Within HSE06, a defect pair of a N substitutional on O and a N substitutional on O in MgO in Fm-3m, #225 (charge +3, spin 1/2, about C2v symmetry, nucleus: Mg with 5 O at 1.97 to 2.13 Å and 1 N at 2.17 Å, 2.17 Å from the atom with the most spin, mean of 2 alike) is found to have a ²⁵Mg NQCC of 1.49 MHz, an asymmetry parameter of the electric-field-gradient (EFG) tensor of 0.16, a net spin within the atom's Voronoi cell of 0.021 electrons, a s-projected spin magnetization within the atom's PAW sphere of 0.003 electrons, a l = 1 component of the spin population in the atom's PAW sphere of 0.004 electrons and a d-projected spin magnetization within the atom's PAW sphere of 0.003 electrons.